DFT results

formula & space group & system & method & remark & result \\
\hline
near-interface O vacancy at the nitrided SiO$_{2}$/Si(001) interface & - & 0.9 Å into the Si from interface 1, at a site bonded to 2 Si & HSE06 & one site in one model; shallow levels aren't counted & stable charge across the gap of Si 0.00 e \\
monoclinic HfO$_{2}$(010) between platinum(111) electrodes & - & Pt atom (bonded to 1 N at 2.04 Å and 7 Pt at 2.66 to 2.96 Å; bonded to the added N; in the electrode's outer plane) at interstitial N (1.2 Å outside the electrode's outer plane) in a stack & r²SCAN ΔSCF & atoms' shifts narrowly missed their lab check; one small model of the interface & core-level Pt 4f binding-energy shift (relative to the same atom without the defect) 0.57 eV \\
the reaction Co(iPr-amd)2(g) + Si2H6(g) → Co(s) + 2 SiH3N(C(CH3)(NCH(CH3)2))(CH(CH3)2)(g) & - & iPr-amd: N,N'-diisopropylacetamidinate & ωB97M(2) with measured sublimation enthalpies & the same calculation in ωB97M-V missed its lab check & reaction enthalpy at 298 K -1.74 eV \\
activated complex for oxygen diffusion into the (100) face of CoSi terminated by cobalt and silicon & - & the most weakly bound atom of an adsorbed layer of 10.3 O atoms/nm² (8 per cell), with the others left on the surface, between its most stable site on the surface and that up to 2.15 Å deep & rev-vdW-DF2 & the highest saddle may be that of a move along the surface; the saddle leads to a state with another adatom moved & vibrational frequency of O in the fixed host (lower of two modes across the path) 326 cm⁻¹; vibrational frequency of O in the fixed host (higher of two modes across the path) 579 cm⁻¹ \\
amorphous In-Ga-Zn oxide (In:Ga:Zn = 2:3:1) & - & O atom (bonded to 3 Ga at 1.84 to 1.95 Å), defect-free, quenched sample 5 & LAK on r²SCAN geometries & such values missed their lab check; a learned potential made the glass & quadrupole coupling C_Q of ¹⁷O 4.36 MHz \\
amorphous indium gallium zinc oxide with an atomic ratio of In:Ga:Zn = 3:1:1 & - & O atom (neighbours In at 2.03 Å (which has 5 O), In at 2.04 Å (5 O), In at 2.16 Å (6 O); 3.88 Å from the defect) at an O vacancy (charge 0; the missing O was bonded to 1 In and 2 Ga; nearest metals In at 1.4 Å, Ga at 1.8 Å, Ga at 2.3 Å, In at 3.5 Å and In at 3.5 Å), 1 eV broadening, energy scale calibrated to ZnO's measured peak & r²SCAN with a full core hole & such values missed their lab check; a learned potential made the glass; it may ionize in a larger cell & onset of the O K-edge absorption (where the cross-section reaches 0.25 Mb) 531.05 eV; centroid of the O K-edge absorption (over 528 to 548 eV) 538.53 eV; peak energy of the O K-edge absorption (1st of 3 peaks) 532.6 eV; peak energy of the O K-edge absorption (2nd of 3 peaks) 539.5 eV; peak energy of the O K-edge absorption (3rd of 3 peaks) 542.1 eV \\
hydroxylated (111) surface of MgO with a bridging OH coverage of 13.1 nm⁻² & - & C atom (bonded to 3 H and C; one of 2 alike) of intact adsorbed ZnEt2, coverage 1.09 per nm² & r²SCAN ΔSCF on r²SCAN+rVV10 geometries & its lab check passed, but had no case like this & core-level C 1s binding energy (from the vacuum level of the adsorbate-free surface, calibrated to one measured line) 287.90 eV \\
ScAl7N8 & Cm & Li on Al's site, an ordered alloy, on the 2a site with 4 N neighbours at a mean 1.91 Å & r2SCAN & this charge state isn't settled & Bader charge of the Li atom (defect charge +3) 0.86 e; Bader charge of the Li atom (defect charge +2) 0.86 e; Bader charge of the Li atom (defect charge +1) 0.86 e; Bader charge of the Li atom (defect charge -2) 0.87 e \\
cubic Y2O3 & Ia-3 & Si on Y's site next to interstitial H, charge +2, C1 symmetry, atom: the defect's H, with 1 O and 3 Y as neighbours & r2SCAN & - & distance H···O (to the nearest acceptor that the O-H faces) 1.76 Å; distance O···O (to the nearest acceptor that the O-H faces) 2.59 Å; angle O-H···O (to the nearest acceptor that the O-H faces) 139 degrees \\
tantalum metal (Ta) & P4$_{2}$/mnm & S interstitial defect, under 1 bar of S2, if no compound forms & RPBE on rescaled r²SCAN geometries & not checked against measurements & log10 of the solubility in S atoms per host atom (800 °C) -2.3 \\
α-quartz silicon dioxide & - & Pb substitutional on Si, charge -1, spin 1/2, about C1 symmetry, nucleus: Pb with 4 O at 2.10 to 2.18 Å, part of the defect and with the most spin & HSE06 & the isotropic part lacks core polarization & isotropic ²⁰⁷Pb hyperfine coupling a 32932 MHz; axial ²⁰⁷Pb hyperfine coupling b (A∥ = a + 2b) 70.8 MHz \\
MgZnSe$_{2}$ & P$\bar{4}$m2 & Ta substitutional on Zn, an ordered alloy & DD-RSH-CAM & a charge may not be stable & lowest stable charge -1 e \\
amorphous indium-zinc oxide (1:2 In:Zn) & - & O atom (bonded to 3 In and 1 Zn; 3.19 Å from the defect) at an O vacancy (charge 0; the missing O was bonded to 1 In and 3 Zn; nearest metals Zn at 1.6 Å, In at 1.6 Å, Zn at 2.2 Å, Zn at 2.8 Å and In at 3.3 Å) & r2SCAN & such values missed their lab check; a learned potential made the glass; it may ionize in a larger cell; the sign means little, as η is near 1 & quadrupole coupling C_Q of ¹⁷O 2.35 MHz; field-gradient asymmetry η 1 \\
protonolysis reaction SiF$_{4}$(g) + HBr(g) → SiBrF$_{3}$(g) + HF(g) & - & - & PW6B95-D3(BJ)//ωB97X-D3(BJ) & - & reaction enthalpy at 298 K 64.4 kJ/mol \\
aqueous cleavage of the Si-Sb bond of SiH2(OH)-SbH2 (a cluster model of antimony-doped silicon) by F⁻ with NH4⁺ & - & 3 further explicit waters, etchant at 1 mol/L, its parts already together, associative path & LC-ωPBE-D3(BJ)/SMD//B3LYP-D4 & this method missed its lab check; the vibrations don't confirm a saddle & Gibbs energy barrier at 25 °C (largest rise from the reactants or any minimum reached first) 40.2 kJ/mol; log10 of the Eyring rate per bond in s⁻¹ (25 °C, 1 mol/L of preassociated etchant) 5.7 \\
amorphous indium gallium zinc oxide with an atomic ratio of In:Ga:Zn = 4:1:1 & - & In atom (bonded to 6 O at 2.07 to 2.49 Å), defect-free, quenched sample 7 & r²SCAN with semicore states & such values missed their lab check, which had only other elements; a learned potential made the glass & quadrupole coupling C_Q of ¹¹⁵In 234 MHz \\
hydroxylated (001) surface of monoclinic HfO$_{2}$ with 7.6 bridging OH groups per nm² & - & surface Hf atom (bonded to 5 O, and to F of the adsorbate; 1.2 Å below the adsorbate-free surface's top heavy atom) beside reacted MoF6 (split into F5MoO (with O from the slab, on Hf) and F (on Hf)), coverage 0.95 per nm² & r²SCAN on r²SCAN+rVV10 geometries & other products may be lower & Bader charge of Hf (ground state) 2.66 e; Bader charge of Hf (with the core hole, counting its charge) 2.81 e \\
homogeneous gas reaction in which GeCl$_{3}$CH$_{3}$ and Al(CH$_{3}$)$_{3}$ swap ligands to yield GeCl$_{2}$(CH$_{3}$)$_{2}$ and Al(CH$_{3}$)$_{2}$Cl & - & - & ωB97X-D3(BJ) & - & Ge-Cl distance (reacting bond in the first reactant) 2.13 Å; Ge-Cl Mayer bond order (reacting bond in the first reactant) 1.07; Hirshfeld charge on the Ge in the first reactant 0.43 e; Al-C distance (reacting bond in the second reactant) 1.96 Å; Al-C Mayer bond order (reacting bond in the second reactant) 1.05; Hirshfeld charge on the Al in the second reactant 0.59 e \\
amorphous indium-zinc oxide (2:1 In:Zn) & - & O atom (bonded to 2 In and 2 Zn at 1.96 to 2.30 Å), defect-free, quenched sample 8 & LAK on r²SCAN geometries & such values missed their lab check; a learned potential made the glass & quadrupole coupling C_Q of ¹⁷O 1.76 MHz \\
RuAl(110)/Pca2_1-Hf$_{0.5}$Zr$_{0.5}$O$_{2}$(001)/RuAl(110) heterostructure under short-circuit boundary conditions & - & 8 cation planes thick, ordered alloy, CsCl-type RuAl strained to fit the film, abrupt single-domain model, polarization counted from cubic fluorite, with 1 O removed for each outermost cation at its top interface, at the bottom electrode & PBEsol with a finer k-mesh on r²SCAN+rVV10 geometries & the same calculation in r2SCAN+rVV10 missed its lab check; a band edge may be pinned at the Fermi level; includes any change in the interface's bonding & change in the electron barrier on polarization switching (pointing away from the electrode minus toward it) -0.33 eV \\
amorphous indium-gallium oxide (3:1 In:Ga) & - & O atom (bonded to 4 In at 2.17 to 2.24 Å), defect-free, quenched sample 5 & r²SCAN with semicore states & such values missed their lab check; a learned potential made the glass & quadrupole coupling C_Q of ¹⁷O 2.07 MHz \\
monoclinic (P21/c) HfO2 with Sc on 6.25% of the cation sites and compensating vacancies on 1.56% of the O sites & - & clamped to the polar phase's (111) plane at 0% biaxial strain, in its own lowest orientation, one quasi-random Hf30Sc2O63 cell & r²SCAN+rVV10 & not checked against measurements; the monoclinic phase is strongly distorted & energy relative to the polar Pca21 film 43.1 meV per formula unit \\
clean tetragonal W$_{2}$N(001) with the β-Mo$_{2}$N structure & - & ordered monolayer of the carboxylic acid C9H18O2 (R-COOH → RCOO* + ½ H2, R = octyl), 5.46 molecules per nm², 1 per cell & rev-vdW-DF2 & this kind of calculation missed its lab check & monolayer thickness (from the uncoated surface's top atom to the molecules', not counting H) 11.8 Å \\
non-crystalline Ga$_{2}$O$_{3}$ & - & O atom (bonded to 3 Ga; 3.64 Å from the defect) at an O vacancy holding one H (charge -1; as H on metal; the missing O was bonded to 3 Ga; nearest metals Ga at 1.9 Å, Ga at 2.0 Å, Ga at 2.2 Å, Ga at 3.0 Å and Ga at 3.2 Å) & r2SCAN & not checked against measurements; a learned potential made the glass; metals trap two of the electrons; without the cell's charged background, about 0.2 eV higher per unit of positive charge; with the core hole its sign may differ & initial-state O 1s binding-energy shift (relative to its element's mean in the defect-free film) -0.93 eV; initial-state O 1s binding-energy shift (relative to the same atom without the defect) -0.20 eV \\